Formula, Space group, System, Theory, Remark, Result
Al adatom on Al-terminated D513 Cu2Al3(0001), -, outermost atoms shifted to the lowest-energy configuration found without enlarging the as-cut cell, r2SCAN, not checked against measurements; this form of the face wouldn't be stable in equilibrium, "effective formation energy E_f,eff at T = 300 °C, referenced to the stoichiometric bulk -0.77 eV"
RhSi, Pnma, Rh vacancy, PBEsol, the same calculation in r2SCAN missed its lab check on diffusion in compounds, effective E_f of the defect in stoichiometric material at 300 °C 2.22 eV
Si atom adsorbed on Si–Ti-terminated C49-TiSi2(001), -, ideal bulk termination, RPBE, not checked against measurements; this ideal face wouldn't be stable in equilibrium, "effective formation energy E_f,eff at T = 300 °C, referenced to the stoichiometric bulk -0.54 eV"
Al3Os2, I4/mmm, Os vacancy, RPBE, the same calculation in r2SCAN missed its lab check on diffusion in compounds; uses lower magnetic states in which it wasn't relaxed, effective E_f of the defect in stoichiometric material at 300 °C 1.66 eV
aluminum vacancy on the aluminum-terminated (101) face of Al4Ca (I4/mmm), -, "lowest-energy termination, no surface reconstruction", PBEsol, not checked against measurements; this ideal face wouldn't be stable in equilibrium, "effective formation energy E_f,eff at T = 300 °C, referenced to the stoichiometric bulk 0.24 eV"
Sc adatom on (100)-oriented L12 Al3Sc with a mixed Al/Sc outermost layer, -, "lowest-energy termination, no surface reconstruction", r2SCAN, not checked against measurements; uses lower magnetic states in which it wasn't relaxed, "effective formation energy E_f,eff at T = 300 °C, referenced to the stoichiometric bulk 2.59 eV"
AlMo3, Pm-3n, Mo on Al's site paired with one Al vacancy, PBEsol, the same calculation in r2SCAN missed its lab check on diffusion in compounds, effective E_f of the defect in stoichiometric material at 300 °C 4.47 eV
AlNi, Pm-3m, Al interstitial, PBEsol, not checked against measurements; its lowest form is Al on Ni's site plus Ni interstitial, effective E_f of the defect in stoichiometric material at 300 °C 5.41 eV; E_b (positive if bound) for Al on Ni's site and Ni interstitial 0.59 eV
Si atom adsorbed on Si–V-terminated C40-VSi2(0001), -, ideal bulk termination, RPBE, not checked against measurements; uses lower magnetic states in which it wasn't relaxed; this ideal face wouldn't be stable in equilibrium, "effective formation energy E_f,eff at T = 300 °C, referenced to the stoichiometric bulk 0.13 eV"
Mo3Si, Pm-3n, Si on Mo's site paired with one Mo vacancy, RPBE, the same calculation in r2SCAN missed its lab check on diffusion in compounds, effective E_f of the defect in stoichiometric material at 300 °C 3.41 eV
single Sc vacancy at the mixed Sc/Si-terminated ScSi(001) surface (CrB type), -, ideal bulk termination, RPBE, not checked against measurements, "effective formation energy E_f,eff at T = 300 °C, referenced to the stoichiometric bulk 1.00 eV"
AlRe2, I4/mmm, Al interstitial, r2SCAN, not checked against measurements, effective E_f of the defect in stoichiometric material at 300 °C 7.54 eV